r2SCANh run on Au2Ga2Te3Se (C2, #5) (remark: doubtful: it includes the strain energy of another functional's geometry) finished: energy of mixing from AuGaTe2 and AuGaSe2 in the I-42d structure = 8.672 meV/atom